rhombohedral Fe1 Nb2 V3 (R-3m), Os substituting for Fe (Os_Fe), 1-in-4 replacement / revTPSS (remark: doubtful: it includes the strain energy of another functional's geometry) / substitution energy E_sub -0.74 eV
A15 Ta3Au, vanadium substituting for Ta, 1-in-24 replacement / HSE06 / substitution energy E_sub -0.54 eV